Simulation summary

At the LDA level, PdZn3(111) [Pm-3m, cubic] (6.6 Å thick film) (remark: doubtful: it includes the strain energy of another functional's geometry) shows a γ_surf of 1.30 J m-2.